Task: estimate the WC result for rhombohedral B7N3As2Sb2 (space group R3m) (remark: doubtful: it includes the strain energy of another functional's geometry).
Answer: ΔEf 0.32 eV/atom

Task: estimate the TM result for CuPt (space group Pmma).
Answer: ΔEf -0.10 eV/atom